Calculated properties

Compound	Symmetry	Functional	Calculated band gap E_g [eV]
MgAg2SiTe4	I-42m, No. 121	N12	0.7